DFT results

According to r2SCAN + SOC, holes in P₂S₃Se₃Sn (R3) (remark: The undoped crystal's own electrons and holes change the coefficient by 10 μV/K or more up to 10¹⁸ per cm³ at 900 K, and the second set's often at heavier doping and lower temperature too. Those values hang on the gap, and on giving electrons and holes the same relaxation time. r2SCAN usually makes a gap too narrow. HSE06 gives these bands a gap of 1.51 eV) has a S at carrier concentration 1e+18 cm⁻³ and T = 600 K of 694 μV K⁻¹, a S at carrier concentration 1e+19 cm⁻³ and T = 600 K of 496 μV K⁻¹, a S at carrier concentration 1e+20 cm⁻³ and T = 600 K of 298 μV K⁻¹ and a S at carrier concentration 1e+21 cm⁻³ and T = 600 K of 110 μV K⁻¹.